Computed values

When a (001)-oriented CoVO4 surface (C2/m) (5.9 Å thick) is calculated with PBEsol+U, the largest single-site spin moment (m_max) is 2.595 μB.